Simulation summary

compound  space group  functional  volume per atom [Å³/atom]
NaGdSe2  R-3m, no. 166  MACE-MPA-0 (machine-learned potential)  26.7
Y2SiTe  P4/mmm  GGA-PBEsol  26.1